First-principles data

crystal & symmetry & case & method & remark & net magnetization [μ_B/atom] \\
\hline
Co$_6$IrCu$_2$Ru$_6$ & Cm, #8 & - & HSE06 hybrid DFT & not the ground state & 1.4 \\
NiFe$_3$ & Immm, #71 & at 4 GPa & SOGGA & - & 2.0 \\
Au$_8$Fe$_3$ & C2/m, #12 & - & r2SCAN meta-GGA & - & 0.9 \\
AlCo$_6$Ni & P4/mmm, #123 & - & r2SCAN meta-GGA & - & 1.4 \\